Compound	Symmetry	System	Functional	Remark	Result
glassy InGaZnO₄	-	O atom (bonded to 1 In, 1 Ga and 2 Zn; to 2 In and 2 Zn without the defect; 1.78 Å from the defect) at an O vacancy holding one H (charge -1; as H on metal; the missing O was bonded to 2 In and 1 Zn; nearest metals In at 2.0 Å, In at 2.1 Å, Zn at 2.4 Å, Ga at 2.8 Å and Ga at 2.9 Å)	r²SCAN	such values missed their lab check; a learned potential made the glass; metals trap two of the electrons, and in HSE06 such forms are almost never as stable as charge +1	¹⁷O quadrupolar coupling constant C_Q 2.22 MHz; asymmetry η_Q of the quadrupole coupling tensor 0.12
hcp Ru	P6₃/mmc	Re at a substitutional site	RPBE	the same calculation in PBEsol missed its lab check	defect relaxation volume 1.0 Å^3; formation energy sensitivity to equibiaxial tensile strain in the (001) plane, ∂E_form/∂ε -25 meV/%; strain coefficient of the formation energy for uniaxial stress along [100], tension positive -9 meV/%
Si(001) surface with a 2×1 surface unit cell and Cl termination	-	reaction H(g) + Cl* → HCl(g) (abstraction by a radical) at a surface Si atom, surface cell area 2.36 nm²	HSE06-D3(BJ)//r²SCAN+rVV10	not checked against measurements	E_ads before reaction (negative = bound) -0.02 eV; energy change on going from the separated reactants to the separated products -0.33 eV; energy change from separated reactants to products still adsorbed on the surface -0.54 eV; desorption energy of the gas-phase product 0.21 eV
alpha-cristobalite SiO₂ (101) surface, single silanol coverage 4.9 /nm²	-	reaction O-Co(C5H5)* + H2O + H2O → O-Co(OH)* + CpH + H2O (co-reactant's ligand exchange; following O-H* + CoCp2 → O-Co(C5H5)* + CpH; the grafted Co is bonded to one O and one OH of the surface), surface cell area 1.63 nm²	RPBE//r²SCAN+rVV10	not checked against measurements; the reference surface isn't in its lowest form; the reference surface relaxed to a lower form	co-adsorption energy of both molecules before reaction, negative if bound -0.80 eV; energy change on going from the separated reactants to the separated products 0.40 eV; energy change from separated reactants to products still adsorbed on the surface -0.35 eV; combined desorption energy of both gas-phase products 0.75 eV
dissociation of adsorbed CH₂CHC into adsorbed CHCHC and H on Co(0001)	-	-	rev-vdW-DF2	this method missed its lab check	energy barrier for the surface reaction from the adsorbed initial state 0.45 eV
Hf in place of one Mo atom 2.4 Å below the Si-terminated hexagonal MoSi2(10-11) surface	-	-	rev-vdW-DF2	-	height of Hf relative to the top atomic plane of the clean surface -2.10 angstrom; off-centre displacement of the hafnium atom 0.28 angstrom; nearest-neighbor Hf–Si distance 2.64 angstrom; nearest-neighbor Hf–Mo distance 2.99 angstrom; Bader charge on Hf 1.25 e; largest host-lattice atomic displacement u_max 0.92 angstrom
monoclinic HfO₂	P2₁/c	C–Nb defect pair (C_O–Nb_Hf), charge -1, at a 4-fold site of O, C1 symmetry, local vibrational mode: the only one, mainly a stretch of Nb-C	r²SCAN	its lab check passed, but had no case like this	change in harmonic wavenumber when the defect's carbon-12 atom is replaced by carbon-13 -29.4 cm-1
β-Si₃N₄(0001) with 6.0 NH₂/nm² and 6.0 NH/nm²	-	band of the symmetric N-H stretch of weakly hydrogen-bonded NH2 bonded to Si (2 modes per cell) at the reacting site before the step N-H* + SiH3(NiPr2) → N-SiH3* + HNiPr2, 1.5 nm² supercell	GGA-PBEsol	not checked against measurements; rough, from few k-points	in-plane infrared intensity I_x + I_y per cell 490 km/mol
parallel bilayer of SnSe2 on ZrSe2 midway between AbC AbC and AbC BcA stacking	-	sites labeled bottom to top, uppercase for anions and lowercase for cations, strained to the same lattice parameter	optB86b-vdW	not checked against measurements; sensitive to the choice of valence shells	relative stacking energy (AbC AbC taken as zero) 26.65 meV per unit cell; spacing of the atomic planes bounding the van der Waals gap 3.128 angstrom
amorphous In-Ga oxide (In:Ga = 1:2)	-	O atom (neighbours Ga at 1.82 Å (which has 4 O), Ga at 1.88 Å (4 O), In at 2.15 Å (4 O); 2.87 Å from the defect) at an O vacancy (charge +1; the missing O was bonded to 1 In and 3 Ga; nearest metals In at 2.0 Å, Ga at 2.1 Å, Ga at 2.2 Å, Ga at 2.4 Å and Ga at 3.1 Å)	LAK on r²SCAN geometries	not checked against measurements; a learned potential made the glass; this form is never the stable one in HSE06	isotropic ¹⁷O hyperfine constant a_iso -114 MHz; ¹⁷O hyperfine principal value (smallest in magnitude) -102 MHz; ¹⁷O hyperfine principal value (intermediate in magnitude) -103 MHz; ¹⁷O hyperfine principal value (largest in magnitude) -136 MHz
reaction in which water breaks the Si-Br bond of aqueous SiH₃-Br	-	in neat water with 3 additional explicit waters, associative route	ωB97M-V/C-PCM//B3LYP-D4	this method missed its lab check; rough, as its top isn't a saddle	Gibbs free energy barrier at 25 °C (largest rise from the reactants or any preceding minimum) 24.7 kJ mol⁻¹; base-10 logarithm of the per-bond Eyring rate (s⁻¹) in neat water at 25 °C 8.5
gas-phase reaction Ru(C2H5)Cp(CO)2 + C6H5OH → Ru(OC6H5)(C2H5)(CO)2 + CpH	-	second reactant: a molecular model of a phenolic hydroxyl; surface modeled: an oxidised carbon mask, or a resist	transition-state theory with Eckart tunneling on ωB97M-V//ωB97X-D3(BJ)	not checked against measurements; part of the path wasn't followed, so the barrier may be higher	log10 of the high-pressure-limit rate constant (cm³ molecule⁻¹ s⁻¹) at 100 °C -33.5; log10 of the high-pressure-limit rate constant (cm³ molecule⁻¹ s⁻¹) at 200 °C -29.8; log10 of the high-pressure-limit rate constant (cm³ molecule⁻¹ s⁻¹) at 300 °C -27.4; log10 of the high-pressure-limit rate constant (cm³ molecule⁻¹ s⁻¹) at 400 °C -25.7